Calculated properties

* CsV$_2$Br$_6$ (space group C2/m, no. 12): r2SCAN+U+rVV10 V atomic magnetic moment μ(V) 2.26 Bohr magnetons
* PbGaPuO$_5$ (space group C2/c, no. 15): r2SCAN+U Pu atomic magnetic moment μ(Pu) 2.77 Bohr magnetons
* LiNpMo$_2$O$_8$ (space group C2, no. 5): r2SCAN+U Np atomic magnetic moment μ(Np) 3.44 Bohr magnetons
* V$_2$Mn (space group Cmcm, no. 63): DFT-r2SCAN Mn atomic magnetic moment μ(Mn) -1.83 Bohr magnetons
* GaCr$_4$Te$_8$ (space group F$\bar{4}$3m, no. 216): r2SCAN+rVV10 Ga atomic magnetic moment μ(Ga) 0.03 Bohr magnetons, Cr atomic magnetic moment μ(Cr) 3.09 Bohr magnetons
* Sc5CoBi2 (space group Pbam): DFT-r2SCAN Co atomic magnetic moment μ(Co) -0.11 Bohr magnetons
* Na$_2$MnTiF$_8$ (space group Cmmm, no. 65): r2SCAN+U Mn atomic magnetic moment μ(Mn) 4.03 Bohr magnetons
* Na$_2$MgRhO$_4$ (space group P2/m, no. 10): DFT-r2SCAN Rh atomic magnetic moment μ(Rh) 0.50 Bohr magnetons
* FePdPtCu (space group I-4m2): DFT-r2SCAN Fe atomic magnetic moment μ(Fe) 3.45 Bohr magnetons, Pd atomic magnetic moment μ(Pd) 0.30 Bohr magnetons, Pt atomic magnetic moment μ(Pt) 0.36 Bohr magnetons, Cu atomic magnetic moment μ(Cu) 0.04 Bohr magnetons
* CsCrNpS4 (space group P-1): r2SCAN+rVV10 Cr atomic magnetic moment μ(Cr) 2.03 Bohr magnetons, Np atomic magnetic moment μ(Np) 3.52 Bohr magnetons
* Rb3Mn2Br8 (space group R-3m): r2SCAN+U+rVV10 Mn atomic magnetic moment μ(Mn) 4.24 Bohr magnetons
* Pa$_3$UO$_8$ (space group R$\bar{3}$m, no. 166): DFT-r2SCAN U atomic magnetic moment μ(U) 2.13 Bohr magnetons
* Ni$_2$Pt$_8$Ga (space group C2/m, no. 12): DFT-r2SCAN Ni atomic magnetic moment μ(Ni) 1.05 Bohr magnetons
* ZnNiSnO(PO4)2 (space group Pnma): r2SCAN+U Ni atomic magnetic moment μ(Ni) 1.73 Bohr magnetons
* Mn6TaO12 (space group R-3): r2SCAN+U Ta atomic magnetic moment μ(Ta) 0.04 Bohr magnetons
* CsNp$_2$Se$_6$ (space group C2/m, no. 12): r2SCAN+rVV10 Np atomic magnetic moment μ(Np) 3.44 Bohr magnetons
* CuV$_2$Te$_4$ (space group Fd$\bar{3}$m, no. 227): r2SCAN+rVV10 Cu atomic magnetic moment μ(Cu) -0.08 Bohr magnetons, V atomic magnetic moment μ(V) 1.96 Bohr magnetons, Te atomic magnetic moment μ(Te) -0.11 Bohr magnetons
* MnTeS (space group P3m1): r2SCAN+rVV10 Mn atomic magnetic moment μ(Mn) 3.37 Bohr magnetons, Te atomic magnetic moment μ(Te) -0.26 Bohr magnetons, S atomic magnetic moment μ(S) -0.09 Bohr magnetons
* Rb2CaUS4 (space group P2/m): r2SCAN+rVV10 U atomic magnetic moment μ(U) 1.91 Bohr magnetons
* Mg$_{30}$CoVO$_{32}$ (space group P4/mmm, no. 123): r2SCAN+U Co atomic magnetic moment μ(Co) 2.58 Bohr magnetons, V atomic magnetic moment μ(V) -2.19 Bohr magnetons
* V3Mn8Al (space group P3m1): DFT-r2SCAN Al atomic magnetic moment μ(Al) -0.04 Bohr magnetons
* Y$_4$GaSnO (space group Cmcm, no. 63): DFT-r2SCAN Ga atomic magnetic moment μ(Ga) -0.04 Bohr magnetons
* Rb$_2$Ni$_2$CoS$_4$ (space group Fmmm, no. 69): DFT-r2SCAN Co atomic magnetic moment μ(Co) 1.05 Bohr magnetons
* Na$_2$PbVBr$_6$ (space group R3, no. 146): r2SCAN+U+rVV10 V atomic magnetic moment μ(V) 2.60 Bohr magnetons